Computed values

An O atom (bonded to 1 In, 1 Ga and 1 Zn; to 1 In, 2 Ga and 1 Zn without the defect; 3.01 Å from the defect) at interstitial H (charge +1; as a hydroxyl; nearest metals Zn at 2.2 Å, Ga at 2.4 Å, Zn at 2.6 Å, Zn at 2.7 Å and In at 2.7 Å) in a-InGaZnO4 model prepared by cooling at 270 K/ps was studied in r2SCAN (remark: such values missed their lab check; a learned potential made the glass), where its electric quadrupole coupling constant C_Q of the O-17 nucleus equals 3.40 MHz and its electric-field-gradient (EFG) asymmetry η equals 0.18.